Calculated properties

Within hybrid DFT (HSE06), hafnium-site scandium complexed with hafnium-site silicon in monoclinic HfO2 [P2_1/c] (charge -2, spin 1/2, about C1 symmetry, nucleus: Sc with 7 O at 2.05 to 2.31 Å, part of the defect, 2.88 Å from the atom with the most spin) (remark: transition-metal guests' couplings missed their lab check) is found to have a Fermi contact hyperfine coupling of ⁴⁵Sc of 6.23 MHz and a b(⁴⁵Sc) (where A∥ = a + 2b) of 0.73 MHz.

A Sb atom (in ClSb; bonded to Cl, and to O of the surface) of the adsorbed product of the step O-SbCl2* + H → O-SbCl* + HCl (earlier: SbCl3 binds at O-H and loses Cl as HCl) on α-cristobalite SiO2(101) with 4.9 Q³ silanols/nm² (coverage 0.61 per nm²) was studied in HSE06 ΔSCF on r2SCAN+rVV10 geometries (remark: its lab check passed, but had no case like this; its calibration, in a metal, may not carry over; the product may have lower forms; less sure, as electrons probably drifted into a level that the hole pulls down; about the mean of a spin-split line), where its Sb 3d5/2 binding energy (referenced to the vacuum level of the adsorbate-free surface, calibrated to one measured line) equals 536.40 eV.